- noncentrosymmetric orthorhombic Pca2₁ polymorph of HfO₂, (111) film at +2% biaxial strain, uniform polarization reversal with oxygen crossing the cation planes, through Pbcm: r²SCAN+rVV10 (remark: not checked against measurements) polarization reversal barrier 184.5 meV per formula unit, half of the polarisation reversal 2P_s along the c-axis 71.4 μC/cm², out-of-plane spontaneous polarization 40.7 μC/cm²
- wurtzite Al0.67Sc0.33N with Be on 4.17% of the cation sites and O on 4.17% of the anion sites, stress-free, one quasi-random Al30Sc16Be2N46O2 cell, uniform polarization reversal through the layered hexagonal structure: r2SCAN (remark: not checked against measurements) polarization reversal barrier 101.1 meV per formula unit, relative energy of the reversed state (initial state = 0, dopants not redistributed) 1.6 meV per formula unit, half of the polarisation reversal 2P_s along the c-axis 109.6 μC/cm²
- polar orthorhombic (Pca21) Hf₀.₅Zr₀.₅O₂ with Mg on 6.25% of the cation sites and compensating vacancies on 3.12% of the O sites, stress-free, one quasi-random Hf15Zr15Mg2O62 cell, uniform polarization reversal through the tetragonal structure: r2SCAN (remark: not checked against measurements; the tetragonal structure is distorted) polarization reversal barrier 34.2 meV per formula unit, relative energy of the reversed state (initial state = 0, dopants not redistributed) 5.2 meV per formula unit, half of the polarisation reversal 2P_s along the c-axis 44.4 μC/cm²
- polar orthorhombic (Pca21) ZrO2 with Y on 6.25% of the cation sites and Ta on 6.25% of the cation sites, stress-free, one quasi-random Zr28Y2Ta2O64 cell, uniform polarization reversal through the tetragonal structure: r2SCAN (remark: not checked against measurements) polarization reversal barrier 36.3 meV per formula unit, relative energy of the reversed state (initial state = 0, dopants not redistributed) -3.6 meV per formula unit, half of the polarisation reversal 2P_s along the c-axis 50.8 μC/cm²
- Pca2₁ HfO₂ with 6.25% Nb on cation sites and 3.12% N on anion sites, stress-free, one quasi-random Hf30Nb2O62N2 cell, uniform polarization reversal with the polar and spacer layers swapping roles: HSE06 on r²SCAN+rVV10 geometries (remark: not checked against measurements; may be too low, as this method's own top may lie elsewhere) polarization reversal barrier 37.2 meV per formula unit
- polar orthorhombic (Pca21) HfO₂ with Ca on 3.12% of the cation sites and compensating vacancies on 1.56% of the O sites, (111) film at -2% biaxial strain, one quasi-random Hf31CaO63 cell, uniform polarization reversal through the tetragonal structure: r2SCAN (remark: not checked against measurements; the tetragonal structure is no minimum here, so the path may pass by others) polarization reversal barrier 57.2 meV per formula unit, relative energy of the reversed state (initial state = 0, dopants not redistributed) 23.0 meV per formula unit, half of the polarisation reversal 2P_s along the c-axis 51.1 μC/cm²
- polar orthorhombic (Pca21) HfO₂ with Gd on 6.25% of the cation sites and compensating vacancies on 1.56% of the O sites, stress-free, one quasi-random Hf30Gd2O63 cell, uniform polarization reversal through the tetragonal structure: r²SCAN+rVV10 (remark: not checked against measurements; the tetragonal structure is distorted) polarization reversal barrier 69.9 meV per formula unit, relative energy of the reversed state (initial state = 0, dopants not redistributed) 23.9 meV per formula unit, half of the polarisation reversal 2P_s along the c-axis 49.1 μC/cm²
- wurtzite Al₀.₇₅Sc₀.₂₅N doped with 16.7% Ga on the cation sites, (0001) film at +1% biaxial strain, one quasi-random Al28Sc12Ga8N48 cell, lowest unconstrained path found for polarization reversal in 48 formula units: PBEsol (remark: not checked against measurements) polarization reversal barrier 73.9 meV per formula unit
- Ca/Ta co-substituted wurtzite AlN with cation-site fractions of 16.7% Ca and 8.33% Ta, stress-free, one quasi-random Al36Ca8Ta4N48 cell, uniform polarization reversal through the layered hexagonal structure: HSE06 on r²SCAN+rVV10 geometries (remark: not checked against measurements) polarization reversal barrier 205.7 meV per formula unit
- wurtzite AlN with Lu on 33.3% of the cation sites, (0001) film at -3% biaxial strain, one quasi-random Al32Lu16N48 cell, lowest unconstrained path found for polarization reversal in 48 formula units: r2SCAN (remark: not checked against measurements) polarization reversal barrier 42.9 meV per formula unit
- wurtzite GaN doped with Ca on 12.5% of cation sites and charge-compensated by vacancies on 4.17% of the N sites, stress-free, one quasi-random Ga42Ca6N46 cell, uniform polarization reversal through the layered hexagonal structure: HSE06 on r²SCAN+rVV10 geometries (remark: not checked against measurements) polarization reversal barrier 340.1 meV per formula unit
- Mg/Ti co-substituted wurtzite AlN with cation-site fractions of 8.33% Mg and 8.33% Ti, stress-free, one quasi-random Al40Mg4Ti4N48 cell, uniform polarization reversal through the layered hexagonal structure: r2SCAN (remark: not checked against measurements) polarization reversal barrier 152.5 meV per formula unit, relative energy of the reversed state (initial state = 0, dopants not redistributed) 5.8 meV per formula unit, half of the polarisation reversal 2P_s along the c-axis 128.9 μC/cm²